First-principles data

## chalcopyrite AlCuSe2 [I-42d, tetragonal], +3% isotropic strain within the (100) plane
GGA-PBEsol results
electron band mass: 0.10 mₑ

## CdGa4Sb4Se [R3m]
r²SCAN results
calculated density: 5.504 g/cm3
nearest-neighbor distance averaged over all atoms: 2.616 angstrom
a-axis lattice constant: 4.336 angstrom
lattice constant c: 53.22 angstrom
average of the 4 shortest interatomic distances from the Ga site: 2.641 angstrom

## MoTi2Ge6 [C222, orthorhombic], -1% isotropic strain within the (001) plane
LDA results
D(E) averaged from about 0.2 eV below to about 0.2 eV above E_F: 0.315 states/eV per atom
E_strain: 3.248 meV/atom
⟨σ_∥⟩ (tension positive): -3.595 GPa

## Ni3Pd3Fe2 [Pmmm, orthorhombic], -3% isotropic strain within the (001) plane
GGA-PBEsol results
E_strain: 20.34 meV/atom
⟨σ_∥⟩ (tension positive): -9.139 GPa

## YSb2O4Cl [P4/mmm, tetragonal]
GGA-PBEsol results
volume per atom: 15.2 Å^3/atom

## Ru2Y2O7 pyrochlore, -2% isotropic strain within the (001) plane
r²SCAN results
remark: doubtful: the average over energy may be far from the value at the Fermi level itself, and can even change the other way
D(E) averaged from about 0.4 eV below to about 0.4 eV above E_F: 0.239 states/eV per atom

## CeAs5 [P21/m], at 3 GPa
r²SCAN results
remark: doubtful
spin polarisation of the electronic states near the Fermi level: 62.03 %

## In5Sc3 [Cmmm, orthorhombic]
MACE-MPA-0 (machine-learned potential) results
volume per atom: 23.1 Å^3/atom